First-principles data

According to TASK on r2SCAN geometries, anatase TiO$_2$ (I41/amd) with F/(F+O) = 3.12% (1.8×10²¹ cm⁻³) (periodic neutral impurities, r2SCAN lattice of the undoped host, spin-orbit coupling neglected) (remark: not checked against measurements) has an E$_F$ − E$_C$ of 0.422 eV.
According to TASK on r2SCAN geometries, AlN (P63mc) with O on 2.78% of the N sites (1.3×10²¹ cm⁻³) (periodic array of neutral dopants, at the undoped r2SCAN lattice, no spin-orbit coupling) (remark: not checked against measurements) has a height of the Fermi level above the conduction band bottom for rigid-band doping of the pure crystal to the same free-electron density of 0.830 eV and a Fermi-level density of states N(E$_F$) for the same number of electrons in rigid host bands of 8.9e+21 per eV per cm³.
According to r2SCAN, Zn2SnO4 (P4122) with Al on 6.25% of the Zn sites (1.5×10²¹ cm⁻³) (periodic array of neutral dopants, site beside 6 O, at the undoped r2SCAN lattice, site symmetry 2, no spin-orbit coupling) (remark: not checked against measurements) has an E$_F$ − E$_C$ of 1.360 eV.
According to LAK on r2SCAN geometries, the P63mc phase of GaN incorporating 1.2×10²¹ Cl atoms per cm³ in place of 2.78% of its N atoms (periodic neutral impurities, r2SCAN lattice of the undoped host, spin-orbit coupling neglected) (remark: not checked against measurements) has a height of the Fermi level above the conduction band bottom for rigid-band doping of the pure crystal to the same free-electron density of 1.765 eV and a Fermi-level density of states N(E$_F$) for the same number of electrons in rigid host bands of 3.3e+21 per eV per cm³.